First-principles data

- Sn2P5O15 (space group Pc): r²SCAN average atomic basin volume of tin from Bader analysis 18.2 Å³, average atomic basin volume of phosphorus from Bader analysis 2.9 Å³, average atomic basin volume of oxygen from Bader analysis 16.5 Å³
- Y2Ga2Sn (space group Cmmm): r²SCAN 4d-projected local density of states at the Fermi level per eV per yttrium atom 0.64, 4s-projected local density of states at the Fermi level per eV per gallium atom 0.055, 4p-projected local density of states at the Fermi level per eV per gallium atom 0.19, 5s-projected local density of states at the Fermi level per eV per tin atom 0.13, 5p-projected local density of states at the Fermi level per eV per tin atom 0.34
- Mn2Fe3Zn (space group P4/mmm): r²SCAN magnetic moment per atom 0.4 μB/atom
- Mn2Si (space group P-62m): r²SCAN CIE 1976 lightness 77, redness (a*) 1, yellowness (b*) 3, chroma in the CIE L*a*b* colour space 3
- PtBi2Se (space group R-3m): r2SCAN+rVV10 minimum platinum–bismuth bond distance d_min 2.81 Å, minimum bismuth–selenium bond distance d_min 3.06 Å
- Sr2Cu3ZnGe4 (space group P-4m2): r²SCAN average Sr Bader charge 1.37 e, average Cu Bader charge -0.25 e, average Zn Bader charge 0.11 e, average Ge Bader charge -0.52 e
- SOF2 (space group P21/c): r2SCAN+rVV10 electron effective mass along a direction 5° from [100] 4.8 m0, electron effective mass along the b axis 5.5 m0, electron effective mass at 5° from the normal to the ab plane 27 m0
- LiNiPt2 (space group Cmmm): r²SCAN largest magnetic moment from the spin density integrated over an atomic sphere 0.79 μ_B
- Er5Pt3 (space group P63/mcm): r²SCAN 5d orbital population per Er atom (occupied states) 2.1, barycentre of the filled part of the Er 5d band referenced to the Fermi energy -2.49 eV, 5d orbital population per Pt atom (occupied states) 9.0, barycentre of the filled part of the Pt 5d band referenced to the Fermi energy -3.84 eV
- Li2CaGeO4 (space group I-42m): r²SCAN r²SCAN energy gap without spin-orbit interaction 5.09 eV
- Gd2YMg3RhIr2 (space group Amm2): r²SCAN average Gd Bader charge 1.42 e, average Y Bader charge 1.62 e, average Mg Bader charge 1.44 e, average Rh Bader charge -3.28 e, average Ir Bader charge -2.75 e
- La3Au2Zn (space group P4/mmm): r²SCAN volume 27 Å^3/atom